With EAM (force field), we obtain for hexagonal Zr$_{4}$AlPb (P$\bar{6}$m2) a G$_{Hill}$ of 11.47 GPa, a Young's modulus (Voigt–Reuss–Hill average) of 33.19 GPa, a C$_{11}$ of 126.7 GPa, a C$_{12}$ of 110.2 GPa, a C$_{13}$ of 72.94 GPa and a C$_{33}$ of 164.3 GPa.